DFT results

Q: What does r²SCAN give for LiAgAlInS4 [I-4] (+1.5% shear strain between [001] and [100])?
A: The energy relative to the unstrained structure is 0.438 meV atom⁻¹ and the shear component of the stress tensor is 0.426 GPa.

Task: estimate the PET-OMat-S (machine-learned potential) result for chalcopyrite AgAlSe₂ [I4̄2d, No. 122] (uniaxial strain ∥ [110]: +0.8%).
Answer: energy relative to the unstrained structure 0.226 meV atom⁻¹ and σ (uniaxial, tension positive) 0.382 GPa